DFT results

When trigonal PtSr6Zn (space group No. 163) is calculated with r2SCAN, the average QTAIM atomic volume of Sr is 37.5 Å3, the average QTAIM atomic volume of Pt is 63.9 Å3 and the average QTAIM atomic volume of Zn is 72.6 Å3.
When monoclinic CsEuS4Ta (space group No. 11) is calculated with r2SCAN+rVV10, the Eu quadrupolar coupling magnitude is 189 MHz, the position of the highest-frequency peak in the europium NQR spectrum is 53.5 MHz, the Vzz(Ta) is -11.6 ×10²¹ V/m², the asymmetry parameter η of the Ta EFG tensor is 0.55, the Ta quadrupolar coupling magnitude is 891 MHz and the position of the highest-frequency peak in the tantalum NQR spectrum is 185 MHz.
We ran r2SCAN on tetragonal IrNiSc2 (space group No. 123) and found that its elastic modulus c11 is 231 GPa, its elastic modulus c12 is 94.4 GPa, its elastic modulus c13 is 109 GPa, its elastic modulus c33 is 206 GPa, its elastic modulus c44 is 66.9 GPa and its elastic modulus c66 is 61.5 GPa.
We ran r2SCAN shifted to the HSE06 gap on monoclinic NpS6Sc3 (space group No. 11) and found that its calculated excess of the optical onset over the energy gap is 0.15 eV, its photon energy hν at the 10 per micron onset of direct absorption is 2.61 eV, its absorption coefficient at 589 nm from direct transitions is 4.1 per μm and its limiting efficiency of a 0.5-micrometre-thick solar cell based on the direct absorption spectrum is 26.2 %.
When tetragonal Ag2LaO2PuSe2 (space group No. 99) is calculated with r2SCAN, the nearest-neighbour Pu–O distance is 2.34 Å, the nearest-neighbour La–O distance is 2.39 Å and the nearest-neighbour Ag–Se distance is 2.76 Å.
When monoclinic BiCoSc3 (space group No. 11) is calculated with r2SCAN, the fractional change in magnetic moment per fractional change in volume is 4.36 and the bulk modulus B is 63.7 GPa.
When tetragonal B2Mn5Mo2Si (space group No. 127) is calculated with r2SCAN, the average net Bader charge per Mo atom is 0.51 e, the average net Bader charge per Mn atom is 0.30 e, the average net Bader charge per Si atom is -0.50 e and the average net Bader charge per B atom is -1.00 e.
When triclinic CuH2C10O4F12 (space group No. 2) is calculated with r2SCAN+rVV10 shifted to the HSE06 gap, the n∞ is 1.59, the high-frequency dielectric constant is 2.53, the real part of the complex refractive index at 589 nm is 1.62, the static electronic birefringence is 0.261, the optical anisotropy Δn (589 nm) is 0.306 and the Abbe no. is 25.
When monoclinic AsPSr2Zn (space group No. 11) is calculated with HSE06, the calculated Eg is 1.2 eV.
When tetragonal BaCuGa2Zn (space group No. 119) is calculated with r2SCAN (remark: metallic, and in good metals electrons carry most of the heat), the B/G is 2.68, the compressional wave velocity is 3.58 km s⁻¹, the sound velocity vT (shear mode) is 1.79 km s⁻¹, the average elastic wave velocity vm is 2.00 km s⁻¹, the T_Debye is 215 K and the lower limit of lattice thermal conductivity is 0.52 W/m·K.
We ran r2SCAN on Pt7In3 (space group C2/m) and found that its imaginary part of the dielectric constant due to interband transitions at 0.5 eV is 67, its imaginary part of the dielectric constant due to interband transitions at 0.75 eV is 40, its imaginary part of the dielectric constant due to interband transitions at 1 eV is 33, its imaginary part of the dielectric constant due to interband transitions at 1.25 eV is 33, its imaginary part of the dielectric constant due to interband transitions at 1.5 eV is 32 and its imaginary part of the dielectric constant due to interband transitions at 2 eV is 28.
When rhombohedral Al3Cu2 (space group No. 166) is calculated with r2SCAN, the energy width ΔE of the hyperbolic window is 0.00 eV and the average interband ε₂ between 800 and 2500 nm is 69.
When Na2Zn3ScF12 (space group R-3m) is calculated with r2SCAN, the formation energy per atom is -2.9 eV per atom.
We ran r2SCAN on tetragonal CrO6PdTi (space group No. 102) and found that its conduction-band effective mass is 3.30 m₀.
We ran r2SCAN on hexagonal Fe6Ge6Ti (space group No. 191) and found that its Vzz(Ti) is -3.59 ×10²¹ V/m², its asymmetry parameter η of the Ti EFG tensor is 0.00, its Ti quadrupolar coupling magnitude is 21.4 MHz, its position of the highest-frequency peak in the titanium NQR spectrum is 4.59 MHz, its Vzz(Fe) is -3.57 ×10²¹ V/m² and its asymmetry parameter η of the Fe EFG tensor is 0.73.
We ran r2SCAN+rVV10 on CsKGa2Br8 (space group R-3) and found that its m*_DOS (electrons) is 0.54 m₀, its effective conduction band density of states (300 K) is 9.9e+18 cm⁻³, its spacing of the two lowest CBs is 0.45 eV, its hole effective mass mh* is 8.1 m₀, its effective hole mass for density of states calculations is 8.9 m₀ and its hole effective density of states (Nv) at 300 K is 6.7e+20 cm⁻³.
When rhombohedral AuBrFr2 (space group No. 166) is calculated with r2SCAN+rVV10, the hole effective mass in the ab plane is 2.3 m₀ and the effective hole mass along the crystallographic c axis is 6.2 m₀.
When orthorhombic HfSc3 (space group No. 44) is calculated with r2SCAN, the orbital-resolved DOS at EF for Sc 3d (eV⁻¹ per Sc atom) is 0.76 and the orbital-resolved DOS at EF for Hf 5d (eV⁻¹ per Hf atom) is 0.95.
We ran r2SCAN on monoclinic CuPd2Pt4 (space group No. 12) and found that its nearest-neighbour Pd–Pt distance is 2.69 Å and its nearest-neighbour Pt–Cu distance is 2.71 Å.
When orthorhombic AgNiSr2 (space group No. 38) is calculated with r2SCAN, the energy width ΔE of the hyperbolic window is 0.00 eV and the average interband ε₂ between 800 and 2500 nm is 22.
We ran r2SCAN+U on triclinic FeLu2O6Ti (space group No. 2) and found that its electron occupation of the 5d subshell per lutetium atom is 1.2, its occupied Lu 5d band centre relative to the VBM is -4.59 eV, its electron occupation of the 4f subshell per lutetium atom is 14, its occupied Lu 4f band centre relative to the VBM is -3.79 eV, its electron occupation of the 3d subshell per iron atom is 6.2 and its occupied Fe 3d band centre relative to the VBM is -3.41 eV.
We ran r2SCAN on rhombohedral Al9BaSr2 (space group No. 166) and found that its electron occupation of the 5p subshell per barium atom is 5.9, its centre of gravity of the occupied Ba 5p states with respect to the Fermi energy is -13.54 eV, its electron occupation of the 3p subshell per aluminum atom is 2.4 and its centre of gravity of the occupied Al 3p states with respect to the Fermi energy is -3.03 eV.
When hexagonal Ag3Au2Sr (space group No. 191) is calculated with r2SCAN, the Fermi-level density of states is 0.34 per eV per atom.
We ran r2SCAN on LaAu5S4 (space group P-1) and found that its Vzz(La) is -11.9 ×10²¹ V/m², its asymmetry parameter η of the La EFG tensor is 0.86, its La quadrupolar coupling magnitude is 59.1 MHz and its position of the highest-frequency peak in the lanthanum NQR spectrum is 11.6 MHz.